Computed values

ωB97M-V/SMD//B3LYP-D4 predicts that the fourth transition state in the aqueous cleavage of the Ge-O bond of Ge(OH)2F-OGe(OH)3 (a cluster model of GeO2) by F⁻ (3 further explicit waters, etchant at 1 mol/L, associative path; at this point: Ge-O breaks) has a Ge-O Wiberg bond order (bond to the leaving group) of 0.08, an IAO charge on the central Ge atom of 1.78 e and a leaving-oxygen IAO charge of -0.86 e.

ωB97M-V/SMD//B3LYP-D4 predicts that the first intermediate in the aqueous cleavage of the Ge-O bond of Ge(OH)3-OSiH3 (a cluster model of SiGe's oxide) by H2SO4 (3 further explicit waters, etchant at 1 mol/L, its parts already together, associative path; at this point: adduct) has a Ge-O Wiberg bond order (bond to the leaving group) of 0.74, an IAO charge on the central Ge atom of 1.74 e and a leaving-oxygen IAO charge of -0.97 e.

ωB97M-V/SMD//B3LYP-D4 gives the third intermediate in the aqueous cleavage of the Ge-O bond of GeCl(OH)2-OGeH3 (a cluster model of GeO2) by water (3 further explicit waters, in pure water, associative path; at this point: adduct) a Ge-O Wiberg bond order (bond to the leaving group) of 0.48, an IAO charge on the central Ge atom of 1.62 e and a leaving-oxygen IAO charge of -0.79 e.

ωB97M-V/SMD//B3LYP-D4 predicts that the intermediate that forms as HCl cleaves the Ge–O bond of an aqueous Ge(OH)₃-OGeH₃ cluster representing GeO₂ (3 further explicit waters, etchant at 1 mol/L, its parts already together, associative path; at this point: adduct) has a Ge-O Wiberg bond order (bond to the leaving group) of 0.48, an IAO charge on the central Ge atom of 1.62 e, a leaving-oxygen IAO charge of -0.79 e and a Wiberg index of the Ge–Cl bond just formed of 0.58.

ωB97M-V/SMD//B3LYP-D4 predicts that the second transition state in the aqueous cleavage of the Ge-O bond of Ge(OH)3-OSiH3 (a cluster model of SiGe's oxide) by HO2⁻ (keeping its O-O bond) (3 further explicit waters, etchant at 1 mol/L, associative path; at this point: Ge-O breaks) has a Ge-O Wiberg bond order (bond to the leaving group) of 0.14, an IAO charge on the central Ge atom of 1.73 e and a leaving-oxygen IAO charge of -1.02 e.

ωB97M-V/SMD//B3LYP-D4 gives the second transition state in the aqueous cleavage of the Ge-O bond of Ge(OH)3-OSiH3 (a cluster model of SiGe's oxide) by water (3 further explicit waters, in pure water, associative path; at this point: 2 H transfers) a Ge-O Wiberg bond order (bond to the leaving group) of 0.57, an IAO charge on the central Ge atom of 1.72 e and a leaving-oxygen IAO charge of -1.02 e.

ωB97M-V/SMD//B3LYP-D4 gives the second transition state in the aqueous cleavage of the Ge-O bond of Ge(OH)3-OSi(OH)3 (a cluster model of SiGe's oxide) by acid hydrolysis with H3O⁺ (3 further explicit waters, etchant at 1 mol/L, associative path; at this point: H transfer) a Ge-O Wiberg bond order (bond to the leaving group) of 0.49, an IAO charge on the central Ge atom of 1.77 e and a leaving-oxygen IAO charge of -0.87 e.

ωB97M-V/SMD//B3LYP-D4 predicts that the second transition state in the aqueous cleavage of the Ge-O bond of Ge(OH)3-OGeH3 (a cluster model of GeO2) by H2O2 (keeping its O-O bond) (3 further explicit waters, etchant at 1 mol/L, associative path; at this point: H transfer) has a Ge-O Wiberg bond order (bond to the leaving group) of 0.71, an IAO charge on the central Ge atom of 1.72 e and a leaving-oxygen IAO charge of -0.92 e.

ωB97M-V/SMD//B3LYP-D4 predicts that the second transition state of Ge-O bond breaking during aqueous etching of GeO₂ with H₃PO₄ (modeled by the GeCl(OH)₂-OGeH₃ cluster) (3 further explicit waters, etchant at 1 mol/L, associative path; at this point: H transfer) has a Ge-O Wiberg bond order (bond to the leaving group) of 0.62, an IAO charge on the central Ge atom of 1.62 e and a leaving-oxygen IAO charge of -0.80 e.

ωB97M-V/SMD//B3LYP-D4 gives the second intermediate in the aqueous cleavage of the Ge-O bond of GeF3-OSiH3 (a cluster model of SiGe's oxide) by H3PO4 (3 further explicit waters, etchant at 1 mol/L, associative path; at this point: adduct) a Ge-O Wiberg bond order (bond to the leaving group) of 0.58, an IAO charge on the central Ge atom of 1.82 e and a leaving-oxygen IAO charge of -0.96 e.

ωB97M-V/SMD//B3LYP-D4 predicts that the second reaction intermediate of Ge-O bond breaking in the wet etching of GeO₂ by aqueous OH⁻ (cluster model GeCl(OH)₂-OGeH₃) (3 further explicit waters, etchant at 1 mol/L, associative path; at this point: adduct) has a Ge-O Wiberg bond order (bond to the leaving group) of 0.38, an IAO charge on the central Ge atom of 1.57 e and a leaving-oxygen IAO charge of -0.79 e.

ωB97M-V/SMD//B3LYP-D4 predicts that the first intermediate on the reaction path for Ge–O cleavage by HF₂⁻(aq) in GeO₂ modeled as the GeCl(OH)₂-OGeH₃ cluster (3 further explicit waters, etchant at 1 mol/L, associative path; at this point: adduct) has a Ge-O Wiberg bond order (bond to the leaving group) of 0.73, an IAO charge on the central Ge atom of 1.66 e, a leaving-oxygen IAO charge of -0.91 e and a Wiberg index of the Ge–F bond just formed of 0.48.

ωB97M-V/SMD//B3LYP-D4 predicts that the second intermediate in Ge–O bond cleavage of GeF₃-OGe(OH)₃ (GeO₂ cluster model) by HF in water (3 further explicit waters, etchant at 1 mol/L, associative path; at this point: adduct) has a Ge-O Wiberg bond order (bond to the leaving group) of 0.62, an IAO charge on the central Ge atom of 1.84 e and a leaving-oxygen IAO charge of -0.95 e.

ωB97M-V/SMD//B3LYP-D4 gives the second transition state in the aqueous cleavage of the Ge-O bond of Ge(OH)2F-OGe(OH)3 (a cluster model of GeO2) by acid hydrolysis with H3O⁺ (3 further explicit waters, etchant at 1 mol/L, associative path; at this point: H transfer) a Ge-O Wiberg bond order (bond to the leaving group) of 0.69, an IAO charge on the central Ge atom of 1.79 e and a leaving-oxygen IAO charge of -0.93 e.

ωB97M-V/SMD//B3LYP-D4 predicts that the first transition state in the aqueous cleavage of the Ge-O bond of Ge(OH)3-OGeH3 (a cluster model of GeO2) by H2O2 (keeping its O-O bond) (3 further explicit waters, etchant at 1 mol/L, associative path; at this point: Ge-O forms) (remark: the vibrations don't confirm a saddle) has a Ge-O Wiberg bond order (bond to the leaving group) of 0.74, an IAO charge on the central Ge atom of 1.74 e, a leaving-oxygen IAO charge of -0.92 e and a Wiberg bond index (WBI) for the incipient Ge–O bond of 0.20.

ωB97M-V/SMD//B3LYP-D4 gives the second transition state in the aqueous cleavage of the Ge-O bond of GeH2(SiH3)-OH (a cluster model of SiGe) by F⁻ (3 further explicit waters, etchant at 1 mol/L, associative path; at this point: H transfer) a Ge-O Wiberg bond order (bond to the leaving group) of 0.30, an IAO charge on the central Ge atom of 0.69 e and a leaving-oxygen IAO charge of -0.81 e.

ωB97M-V/SMD//B3LYP-D4 predicts that the fifth transition state in the aqueous cleavage of the Ge-O bond of GeF3-OGe(OH)3 (a cluster model of GeO2) by HCl (3 further explicit waters, etchant at 1 mol/L, its parts already together, associative path; at this point: Ge-O breaks) has a Ge-O Wiberg bond order (bond to the leaving group) of 0.07, an IAO charge on the central Ge atom of 1.69 e and a leaving-oxygen IAO charge of -0.84 e.

ωB97M-V/SMD//B3LYP-D4 gives the first intermediate in the aqueous cleavage of the Ge-O bond of Ge(OH)3-OSiH3 (a cluster model of SiGe's oxide) by HF2⁻ with NH4⁺ (3 further explicit waters, etchant at 1 mol/L, its parts already together, associative path; at this point: adduct) a Ge-O Wiberg bond order (bond to the leaving group) of 0.60, an IAO charge on the central Ge atom of 1.76 e, a leaving-oxygen IAO charge of -1.02 e and a Wiberg index of the Ge–F bond just formed of 0.41.

ωB97M-V/SMD//B3LYP-D4 gives the first intermediate in the aqueous cleavage of the Ge-O bond of GeF3-OSiH3 (a cluster model of SiGe's oxide) by HF (3 further explicit waters, etchant at 1 mol/L, associative path; at this point: adduct) a Ge-O Wiberg bond order (bond to the leaving group) of 0.71, an IAO charge on the central Ge atom of 1.91 e and a leaving-oxygen IAO charge of -0.96 e.

ωB97M-V/SMD//B3LYP-D4 predicts that the second intermediate in the aqueous cleavage of the Ge-O bond of GeH3-OH by HF (3 further explicit waters, etchant at 1 mol/L, associative path; at this point: adduct) has a Ge-O Wiberg bond order (bond to the leaving group) of 0.24, an IAO charge on the central Ge atom of 0.84 e, a leaving-oxygen IAO charge of -0.74 e and a Wiberg index of the Ge–F bond just formed of 0.45.

ωB97M-V/SMD//B3LYP-D4 predicts that the first transition state in the aqueous cleavage of the Ge-O bond of Ge(OH)3-OSi(OH)3 (a cluster model of SiGe's oxide) by F⁻ (3 further explicit waters, etchant at 1 mol/L, associative path; at this point: Ge-F forms) has a Ge-O Wiberg bond order (bond to the leaving group) of 0.73, an IAO charge on the central Ge atom of 1.76 e, a leaving-oxygen IAO charge of -0.98 e and a Wiberg bond index (WBI) for the incipient Ge–F bond of 0.15.

ωB97M-V/SMD//B3LYP-D4 predicts that the 3rd TS of Ge-O scission in GeO₂ wet etching (etchant HCl, water solvent, cluster model Ge(OH)₂F-OGe(OH)₃) (3 further explicit waters, etchant at 1 mol/L, its parts already together, associative path; at this point: Ge-O breaks) has a Ge-O Wiberg bond order (bond to the leaving group) of 0.09, an IAO charge on the central Ge atom of 1.66 e and a leaving-oxygen IAO charge of -0.85 e.

ωB97M-V/SMD//B3LYP-D4 gives the fifth intermediate in the aqueous cleavage of the Ge-O bond of Ge(OH)2F-OSiH3 (a cluster model of SiGe's oxide) by HF with H3O⁺ (3 further explicit waters, etchant at 1 mol/L, its parts already together, associative path; at this point: adduct) a Ge-O Wiberg bond order (bond to the leaving group) of 0.44, an IAO charge on the central Ge atom of 1.79 e and a leaving-oxygen IAO charge of -0.83 e.

ωB97M-V/SMD//B3LYP-D4 gives the first intermediate in the aqueous cleavage of the Ge-O bond of GeF3-OGe(OH)3 (a cluster model of GeO2) by HF with H3O⁺ (3 further explicit waters, etchant at 1 mol/L, its parts already together, associative path; at this point: adduct) a Ge-O Wiberg bond order (bond to the leaving group) of 0.73, an IAO charge on the central Ge atom of 1.91 e and a leaving-oxygen IAO charge of -0.93 e.